When a vacuum-separated ZrO2 (100) slab containing 6 cation planes and constructed from the antipolar orthorhombic structure (space group Pbca) (indexed on a 10.1 × 5.3 × 5.1 Å cell, with 2 HF taken up on each face per 27 Å² cell) is calculated with HSE06 on r2SCAN+rVV10 geometries (remark: not checked against measurements; the bare film is only metastable), the mean HF uptake energy per molecule, relative to the adsorbate-free film (negative if downhill) is -2.145 eV.